Computed values

Crystal; Case; Theory; Shortest distance from the molecule's Hf to the surface's W [Å]; Shortest distance from the molecule's O to the surface's W [Å]; Elongation of the molecule's most stretched Hf-O bond on adsorption [%]; Net Bader charge of the adsorbed molecule [e]
W (110), bare; tetraisopropoxohafnium adsorbed, supercell area of 1.48 nm²; r2SCAN+rVV10; 2.79; 2.07; 13; -0.53